DFT results

compound, case, functional, remark, result
amorphous In-Ga oxide (In:Ga = 1:5), "H atom (of a hydroxyl; nearest O at 1.001 and 2.83 Å; its O has Ga at 1.86 Å (which has 4 O), In at 2.11 Å (6 O)) at interstitial H (charge -1; as a hydroxyl; nearest metals Ga at 2.2 Å, Ga at 2.3 Å, In at 2.7 Å, Ga at 3.3 Å and Ga at 3.6 Å)", LAK on r2SCAN geometries, "such values missed their lab check, which had only other elements; a learned potential made the glass; the structure isn't a minimum in HSE06; it may ionize in a larger cell; metals trap two of the electrons, and in HSE06 such forms are almost never as stable as charge +1", ²H C_Q 0.208 MHz; ηQ 0.09
H in place of one Si atom 0.7 Å below the Si/Ti-terminated TiSi(210) surface, "axes b < c < a, H sits at the side of the vacancy, whose formation is included", rev-vdW-DF2, -, vertical offset of H above the highest atoms of the clean substrate 0.02 Å; shift of H from its lattice site 1.27 Å; closest hydrogen–titanium contact distance 1.87 Å; Bader charge of the hydrogen atom -0.59 e; maximum host-atom displacement 0.13 Å